* tetragonal MgHgSi2P4 (I-4): r2SCANh, of the electrons alone, at long wavelengths optical birefringence 0.070, refractive index 3.024
* rhombohedral magnesium zirconate (MgZrO3) (R3c): r2SCANh, of the electrons alone, at long wavelengths optical birefringence 0.035, refractive index 1.963
* tetragonal strontium nickel molybdate (Sr2NiMoO6) (I4/m): HSE06, on the structure from r2SCAN+U, of the electrons alone, at long wavelengths optical birefringence 0.003, refractive index 2.174
* cubic aluminum antimonide (AlSb) (F-43m): r2SCAN, of the electrons alone, at long wavelengths optical birefringence 0.000, refractive index 3.194; vs expt.: refractive index = 3.4 (approximate)
* Sr3Ga4O9 (P-1): r2SCAN0, of the electrons alone, at long wavelengths optical birefringence 0.015, refractive index 1.697
* orthorhombic calcium lead oxide (Ca3Pb2O7) (Cmc21): r2SCANh, of the electrons alone, at long wavelengths optical birefringence 0.061, refractive index 2.103
* monoclinic barium tungstate (BaWO4) (P21/c): r2SCANh, of the electrons alone, at long wavelengths optical birefringence 0.083, refractive index 1.957; vs expt.: BaWO4 (tetragonal, I41/a): refractive index = 1.84 (at 1064 nm)
* trigonal LaGaTeO6 (P312): r2SCAN, of the electrons alone, at long wavelengths optical birefringence 0.041, refractive index 1.913
* Pb3Dy14S24 (C2): HSE06, of the electrons alone, at long wavelengths optical birefringence 0.030, refractive index 2.758
* orthorhombic barium calcium titanium oxide (BaCaTi2O6) (Amm2): HSE06, of the electrons alone, at long wavelengths optical birefringence 0.098, refractive index 2.086
* tetragonal silver indium telluride (AgIn5Te8) (P-42m): r2SCAN, of the electrons alone, at long wavelengths optical birefringence 0.008, refractive index 3.060
* triclinic magnesium vanadium oxide (MgV4O10) (P-1): HSE06, on the structure from r2SCAN+U, of the electrons alone, at long wavelengths optical birefringence 0.304, refractive index 2.131
* monoclinic Na2In2GeSe6 (Cc): r2SCAN, of the electrons alone, at long wavelengths optical birefringence 0.204, refractive index 2.299
* orthorhombic ZrGe2O6 (Pbcn): r2SCAN, of the electrons alone, at long wavelengths optical birefringence 0.057, refractive index 2.112
* monoclinic Sr2CdO2I2 (C2/m): HSEsol, of the electrons alone, at long wavelengths optical birefringence 0.091, refractive index 2.012
* orthorhombic thallium gallium oxide (TlGaO2) (Ima2): r2SCANh, of the electrons alone, at long wavelengths optical birefringence 0.158, refractive index 2.218
* orthorhombic magnesium zinc tin oxide (MgZnSnO4) (Imma): r2SCANh, of the electrons alone, at long wavelengths optical birefringence 0.068, refractive index 1.868
* orthorhombic silver thiophosphate (Ag3PS4) (Pmn21): r2SCAN, of the electrons alone, at long wavelengths optical birefringence 0.053, refractive index 2.533
* tetragonal Zn4O3S (I-42m): r2SCAN, of the electrons alone, at long wavelengths optical birefringence 0.033, refractive index 2.215
* cubic lanthanum oxide (Ia-3): HSE06, of the electrons alone, at long wavelengths optical birefringence 0.000, refractive index 1.930; vs expt.: La2O3 (P-3m1): refractive index = 2.03 (at 589 nm, only one index listed)
* tetragonal zirconium titanium oxide (Zr2TiO6) (P42/mnm): r2SCAN, of the electrons alone, at long wavelengths optical birefringence 0.138, refractive index 2.311
* orthorhombic Ta3O7F (Cmmm): r2SCANh, of the electrons alone, at long wavelengths optical birefringence 0.057, refractive index 2.099
* rhombohedral calcium vanadium oxide (CaVO2) (R-3m): HSE06, on the structure from r2SCAN+U, of the electrons alone, at long wavelengths optical birefringence 0.054, refractive index 2.108
* cubic Zn2Ge3O8 (P4332): r2SCAN0, of the electrons alone, at long wavelengths optical birefringence 0.000, refractive index 1.826